{"compound": "GeSi2O6", "space_group": "C222", "system": "-0.5% biaxial strain in the (001) plane", "method": "LDA", "strain energy [meV atom⁻¹]": 0.322, "mean in-plane stress σ∥ (positive = tensile) [GPa]": -0.559}